DFT results

Compound, Symmetry, Method, Remark, Result, experiment
Rb2VCl4F, P4/mmm, r2SCAN+U+rVV10, -, field gradient Vzz (Rb) -1.44 ×10²¹ V/m²; field gradient's asymmetry (Rb) 0.39; quadrupole coupling size (Rb) 4.64 MHz; highest NQR line (Rb) 2.38 MHz; field gradient Vzz (V) -8.20 ×10²¹ V/m²; field gradient's asymmetry (V) 0.46, -
V3CoRh2, Cmmm, r2SCAN, -, log moment slope with log volume 4.80; hydrostatic bulk modulus 210 GPa, -
CsKZnSn, P2_1/m, r2SCAN+SOC, -, valence spin splitting 0.00 meV; valence spin splitting coefficient α 0.00 eV Å; conduction spin splitting 0.00 meV; conduction spin splitting coefficient α 0.00 eV Å, -
TbHoN2, R-3m, r2SCAN, 4f levels left out, energy above hull 3 meV/atom; density 10 g/cm³, -
HgCo2S4, Fd-3m, r2SCAN, -, mean Bader basin volume (Hg) 23.1 Å³; mean Bader basin volume (Co) 9.6 Å³; mean Bader basin volume (S) 19.3 Å³, -
Sc3PdPtIn3, P-6, r2SCAN, -, mean Bader basin volume (Sc) 11.4 Å³; mean Bader basin volume (Pd) 24.4 Å³; mean Bader basin volume (Pt) 26.4 Å³; mean Bader basin volume (In) 25.7 Å³, -
BaAu2Al3, Cmcm, r2SCAN, -, plasma frequency 2.99 eV; rms Fermi velocity 6.11 ×10⁵ m/s; resistivity times mean free path 35.5 ×10⁻¹⁶ Ω m²; lowest plasma frequency 2.19 eV; highest plasma frequency 3.43 eV; resistivity times mean free path along best axis 27.0 ×10⁻¹⁶ Ω m², -
Sr2V3O8, C2/m, r2SCAN+U, -, gap slope with pressure -15.7 meV/GPa; calculated gap slope with log volume 1.86 eV; calculated least direct gap slope with log volume 2.55 eV; log moment slope with log volume 0.34; hydrostatic bulk modulus 118 GPa, -
cadmium(II) oxide, F-43m, r2SCAN, -, shear modulus 15.5 GPa; Young's modulus 44.3 GPa; Poisson ratio 0.43; density 6.54 g/cm³; hydrostatic bulk modulus 107 GPa; universal anisotropy index 3.7, "CdO (Fm-3m): bulk modulus = 140 GPa; CdO (cubic, Fm-3m): density = 8150 kg/m³, or 8.15 g/cm³ (298 K)"
FrAmTe2, R-3m, r2SCAN+rVV10, -, "electrons per atom (filled shells, Am 6d) 1.9; electrons per atom (filled shells, Am 5f) 6.5; band centre from the Fermi level (filled shells, Am 5f) -0.70 eV; electrons per atom (filled shells, Te 5s) 1.7; band centre from the Fermi level (filled shells, Te 5s) -10.25 eV; electrons per atom (filled shells, Te 5p) 4.6", -
YNbON2, Pmc2_1, r2SCAN shifted to the HSE06 gap, -, calculated onset above band gap 0.36 eV; onset of direct absorption at 10 per μm 2.89 eV; direct absorption at 589 nm 0.00 per μm; efficiency of an ideal solar cell 0.5 μm thick by direct absorption 9.9 %, -
PbZnTi2O6, C2/c, r2SCAN shifted to the HSE06 gap, -, refractive index at long wavelengths 2.08; electronic permittivity 4.31; refractive index at 589 nm 2.14; birefringence at long wavelengths 0.109; birefringence at 589 nm 0.122; Abbe number 22, -
Ti3VC2As2, P3m1, r2SCAN, -, "electrons per atom (filled shells, As 4s) 1.6; band centre from the Fermi level (filled shells, As 4s) -11.37 eV; electrons per atom (filled shells, As 4p) 3.7; band centre from the Fermi level (filled shells, As 4p) -3.54 eV", -
SrLa2Se4, I-42d, r2SCAN+SOC, -, valence split off energy 0.43 eV; valence spin splitting 0.00 meV; conduction spin splitting 0.00 meV; conduction spin splitting coefficient α 0.06 eV Å, -
Y2ReO5, I4/m, r2SCAN, -, mean Bader charge (Y) 2.29 e; mean Bader charge (Re) 1.95 e; mean Bader charge (O) -1.30 e, -
Rb3Dy2HoO6, C2/m, r2SCAN, -, formation energy -2.98 eV/atom, -